We ran HSE06 hybrid DFT on Al$_2$Cr$_4$O$_9$ (P321) and found that its net magnetization is 0.00 Bohr magnetons per atom.

When LiRa$_2$PO$_2$N$_2$ (Cmc2$_1$) is calculated with r2SCAN+rVV10, the shear modulus G is 31 GPa and the E-modulus is 84 GPa.